ordered BaS0.25Se0.75 [R-3m] / DFT-PBEsol / enthalpy of formation -2.09 eV atom⁻¹